First-principles data

At the GGA-PBEsol level, MgMn4Se2Te3 [No. 119] shows a formation enthalpy of -0.2 eV atom⁻¹. At the HSE level, SrCaNBr [P63mc] shows a calculated Eg (direct) of 3.359 eV.